DFT results

Within BEEF-vdW, Ni replacing Ru in RuCo₆ [R3̄m] (25% Ni doping) is found to have an average DOS within approximately ±0.4 eV of the Fermi level of 1.208 states/eV per atom, a spin polarisation in the vicinity of the Fermi level of -50.63 %, a total spin moment m_s of the cell of 39.23 Bohr magnetons and a maximum site-projected spin moment of 1.673 Bohr magnetons.
Within HSE, a neutral vacant Ir site (site 2 of 5) in CrIr₅ [Amm2] (supercell of 36 atoms) is found to have an average DOS within approximately ±0.4 eV of the Fermi level of 0.693 states/eV per atom.
A neutral Pt-on-Bi antisite (site 1 of 2) in Sr8PtBi5 [I-4] (28-atom cell) was studied in HSE, where its average DOS within approximately ±0.4 eV of the Fermi level equals 0.425 states/eV per atom.
Within r²SCAN, Ag replacing Zn in Sc₄Ru₂ZnGa [R3̄m] (substituted fraction x = 1/4) is found to have an average DOS within approximately ±0.4 eV of the Fermi level of 0.516 states/eV per atom.